an O vacancy with added F near the interface of amorphous HfO2 on amorphous In3GaZn2O8, 1.2 Å into the amorphous In3GaZn2O8 from interface 1 by r2SCAN (remark: one site in one model; the defect moves or rebonds away from this site; a lower structure may be missing; not checked against measurements) => binding energy (positive if bound) relative to interstitial F 5.4 Å into the amorphous In3GaZn2O8 (Fermi level at the VBM of amorphous In3GaZn2O8) 1.00 eV, binding energy (positive if bound) relative to interstitial F 5.4 Å into the amorphous In3GaZn2O8 (Fermi level at mid-gap of amorphous In3GaZn2O8) 1.81 eV, binding energy (positive if bound) relative to interstitial F 5.4 Å into the amorphous In3GaZn2O8 (Fermi level at the CBM of amorphous In3GaZn2O8) 1.81 eV